First-principles data

r2SCAN+rVV10 run on Rh3MnSc2 [Cmmm, #65] finished: density of states within about 0.2 eV of the Fermi energy = 0.290 states/eV per atom, spin polarization ratio near the Fermi energy = 20.38 %, max. atomic spin moment m_s = 4.099 μB
GGA-PBEsol run on Zn2AgZr [Fm-3m, #225] finished: heat of formation = -0.21 eV/atom
r2SCAN meta-GGA run on RuFeIrSi [F-43m] finished: a = 5.911 Å, density = 12.13 g/cm3, avg. NN distance r_NN = 2.559 Å, separation of the closest pair of atoms = 2.559 Å
HSE06 hybrid DFT run on Ga2SSe2 [Cm, #8] finished: theoretical widest gap in the density of states around E_F = 1.597 eV, theoretical gap between the highest occupied and lowest unoccupied levels = 1.597 eV
r2SCAN meta-GGA run on PtLa2Ba [R-3m, #166], neutral H interstitial (H_i), 28-atom supercell, elemental reference states finished: formation energy E_f = -0.95 eV
optB88-vdW run on Ni2CuIn [I4/mmm] finished: theoretical bandgap energy = 0.00 eV
HSE06 hybrid DFT run on V4ZnC2S [P-6m2] finished: density of states within about 0.4 eV of the Fermi energy = 0.460 states/eV per atom
r2SCAN meta-GGA run on Ga2Se2Te [I41md], Zn substituting for Ga, 1 in 16 (remark: doubtful: the moment doesn't fit the electron count, so bands are partly filled on this k-mesh) finished: M_tot per cell = 0.532 μB, max. atomic spin moment m_s = 0.157 μB